Computed values

| Formula | Space group | System | Method | Result |
|---|---|---|---|---|
| Ta7NbC8 | R-3m | - | HISS | mean density of states in a window of roughly ±0.4 eV centred on EF 0.254 states/eV per atom |
| Mn2AuS4 | Fd-3m | Cu substitutional on Au (CuAu), sublattice concentration 1/4 | HISS | mean density of states in a window of roughly ±0.4 eV centred on EF 0.226 states/eV per atom; spin polarization near EF 98.07 %; total spin moment per cell 28 Bohr magnetons; maximum local spin moment 4.062 Bohr magnetons |
| rhombohedral Bi | R-3m | Ag substituting for Bi, 1 in 32 | r²SCAN | mean density of states in a window of roughly ±0.4 eV centred on EF 0.273 states/eV per atom |
| Sr2AlPbBi4 | Pmma | - | r²SCAN | mean density of states in a window of roughly ±0.4 eV centred on EF 0.456 states/eV per atom |